Computed values

crystal; case; theory; remark; result
Ti-site-substituted BaTiO₃ in the perovskite structure (1 Si per 8 f.u.); R3m symmetry, cell clamped at its zero-stress size and shape, pseudocubic a ≤ b ≤ c, single domain, T = 0 K; DFT (LDA); "the same calculation in r2SCAN+rVV10 missed its lab check; functionals give different space groups; the cell is polar, so this may be a frozen ferroelectric's response"; "mean static permittivity 119; static permittivity along a 119; static permittivity along b 119; static permittivity along c 119"
perovskite-structured BaSnO₃; film orientation: (111), biaxial strain: -2%, SG: C2/c, axes: pseudocubic a ≤ b ≤ c, T: 0 K, single domain, constant strain; DFT-PBEsol; "not checked against measurements; its symmetry isn't settled"; "mean static permittivity 19.1; static permittivity normal to the film 20.3; static permittivity along a 19.2; static permittivity along b 19.2; static permittivity along c 19.0"
Ti-doped monoclinic ZrO₂ (P21/c) with 6.25% of cation sites substituted; +1% biaxial strain relative to the polar phase's (001) plane, lowest-energy orientation for this phase, one Zr₃₀Ti₂O₆₄ SQS cell; DFT-r2SCAN; not checked against measurements; "mean static permittivity (at fixed strain) 22.6; static permittivity normal to the film (at fixed strain, with its long axis along the film's normal and its twofold axis in the film's plane) 18.3; mean optical permittivity 4.99; lowest principal static permittivity (at fixed strain) 17.7; middle principal static permittivity (at fixed strain) 24.9; highest principal static permittivity (at fixed strain) 25.1"
N-doped monoclinic ZrO₂ (P21/c) with N on 3.12% of anion sites and charge-compensating vacancies on 1.56% of O sites; coherent with the polar phase's (001) plane at -2% biaxial strain, in its own energetically preferred orientation, Zr₃₂O₆₁N₂ simulation cell; r2SCAN+rVV10; not checked against measurements; "mean static permittivity (at fixed strain) 18.7; static permittivity normal to the film (at fixed strain, with its long axis along the film's normal and its twofold axis in the film's plane) 16.4; mean optical permittivity 4.99; lowest principal static permittivity (at fixed strain) 16.1; middle principal static permittivity (at fixed strain) 19.8; highest principal static permittivity (at fixed strain) 20.3"
gadolinium–scandium co-doped tetragonal HfO₂ (P42/nmc), on 6.25% and 6.25% of cation sites respectively, with 3.12% of O sites vacant as compensation; cell and ions relaxed to zero stress, single Hf₂₈Gd₂Sc₂O₆₂ SQS cell; DFT-HSE06; "the same calculation in r2SCAN+rVV10 missed its lab check; the tetragonal cell is distorted, and is tetragonal only on average"; "mean static permittivity (at fixed strain) 25.1; lowest principal static permittivity (at fixed strain) 21.3; middle principal static permittivity (at fixed strain) 25.5; highest principal static permittivity (at fixed strain) 28.6"
Ti-site-substituted SrTiO₃ in the perovskite structure (3 Sn per 8 f.u.); one special quasirandom structure, stress-free geometry, space group P1, pseudocubic a ≤ b ≤ c, mechanically clamped single domain at 0 K; DFT-PBEsol; "the same calculation in r2SCAN+rVV10 missed its lab check; a very soft mode makes the permittivity uncertain along one axis; functionals disagree over twofold along one direction; functionals disagree on how polar it is; the cell is polar, so this may be a frozen ferroelectric's response; omits the quantum motion that keeps real SrTiO3 non-polar"; "mean static permittivity 74.0; static permittivity along a 84.0; static permittivity along b 91.6; static permittivity along c 46.4"
perovskite SrTiO₃ with 1 La and 1 Li both substituting for Sr per 8 formula units; lowest arrangement found, stress-free, space group Amm2, pseudocubic axes a ≤ b ≤ c, single domain at 0 K and fixed strain; r2SCAN+rVV10 with PBEsol's Born charges and ε∞; "this method missed its lab check; the cell is polar, so this may be a frozen ferroelectric's response; omits the quantum motion that keeps real SrTiO3 non-polar"; "mean static permittivity 93.3; static permittivity along a 147; static permittivity along b 66.5; static permittivity along c 66.5"
monoclinic (P21/c) Hf0.5Zr0.5O2 with Ge on 6.25% of the cation sites; stress-free, one quasi-random Hf15Zr15Ge2O64 cell; DFT-HSE06; -; "mean static permittivity (at fixed strain) 18.5; lowest principal static permittivity (at fixed strain) 16.1; middle principal static permittivity (at fixed strain) 18.9; highest principal static permittivity (at fixed strain) 20.6"